DFT results

AgTe2Y (P-3m1) was studied in HSE06, where its theoretical VBM–CBM gap equals 1.15 eV.
PRbS5Ti (C2/m) was studied in HSE06, where its theoretical VBM–CBM gap equals 2.16 eV.